{"formula": "InGaZnO4 (amorphous, bare surface)", "case": "Ga atom (bonded to 2 C, and to O of the surface) of intact adsorbed GaEt3, surface concentration Γ = 0.86 nm⁻²", "xc": "r2SCAN ΔSCF on r2SCAN+rVV10 geometries", "remark": "its lab check passed, but had no case like this; one small patch, and a learned potential made the glass; partly dissociated, with a bond stretched by over 18%; its calibration, in a metal, may not carry over; at best metastable, as a reacted form is lower", "BE(Ga 2p3/2) relative to E_vac of the surface prior to adsorption (single-line experimental calibration) [eV]": 1122.98}